## near-interface Si dangling bond with three Si back-bonds at Al2O3/Si(001), 0.9 Å into the Si from interface 1, the upper (001) face of Si against Al2O3, total charge 0, reaction: Si• + HF → Si-F + H
HSE06 + transition-state theory with a kT/h prefactor results
remark: one path at one site in one model; the released atom ends up bonded, not free; more than one step, with one saddle converged; not checked against measurements
common logarithm of the zero-point-corrected back-reaction rate in s⁻¹ at 125 °C: 7.9
common logarithm of the zero-point-corrected back-reaction rate in s⁻¹ at 400 °C: 10.2

## Si0.5Ge0.5(100)-2×1 with one H saturating the dangling bond of each dimer atom, etch step (*Ge)2(*GeH)SiH + H2O(g) → (*Ge)(*GeH)SiH(OH) + *GeH (H2O breaking the Si-Ge back bond), at the silicon atom that originally has one 1.49 Å Si-H bond and 2.38, 2.39 and 2.45 Å Si-Ge bonds, losing the 2.39 Å bond, 1.22 nm² per cell
transition-state theory on HSE06-D3(BJ)//r2SCAN+rVV10 with a ωB97M-V cluster correction results
remark: r2SCAN+rVV10 missed its lab check on barriers; one random arrangement of the alloy
log10 reaction rate (s⁻¹ per free site, from gas, 1 Torr, 25 °C): -19.3
log10 reaction rate (s⁻¹ per free site, from gas, 1 Torr, 250 °C): -10.1
log10 reaction rate (s⁻¹ per free site, from gas, 1 Torr, 600 °C): -5.1
base-10 logarithm of the first-order rate constant in s⁻¹ for reaction of the adsorbed reactant at 25 °C: -14.1
base-10 logarithm of the first-order rate constant in s⁻¹ for reaction of the adsorbed reactant at 250 °C: -3.7

## α-cristobalite SiO2(101) with 4.9 Q3 silanols per nm², etch step (*CH2)2(*O)SiF + HF(g) + HF(g) → (*CH2)(*O)SiF2 + *CH3 + HF(g) (HF breaking the Si-C back bond, with a second HF as the proton's relay; CH2 in place of two of the site's O neighbours), 1.63 nm² surface cell
RPBE//r2SCAN+rVV10 results
remark: r2SCAN+rVV10 missed its lab check on barriers
E_a from the adsorbed state: 2.63 eV
energy of the transition state relative to the isolated reactants: 1.97 eV
activation energy of the reverse reaction, measured from the adsorbed products: 2.38 eV

## N-decorated O vacancy near the interface of amorphous Al2O3 on amorphous InGaZnO4, 0.6 Å into the a-Al2O3 from interface 1
TASK results
remark: one site in one model; the glass itself may hold the carrier; includes a wider rearrangement of the stack; the same calculation in HSE06 missed its lab check
+3/+2 trap level above the valence band edge of amorphous InGaZnO4: 0.54 eV
+2/0 trap level above the valence band edge of amorphous InGaZnO4: 0.62 eV
+2/-1 trap level above the valence band edge of amorphous InGaZnO4: 0.70 eV